Calculated properties

Task: estimate the hybrid DFT (HSE06) result for missing oxygen atom in a low-density amorphous InGaZnO4 network of 5.24 g/cm³ (averaged over 4 sites whose O site has 2 In and 2 Zn neighbours) (remark: a learned potential made the glass; not checked against measurements).
Answer: lowest single-hop barrier (charge +2, the vacancy moves) 0.87 eV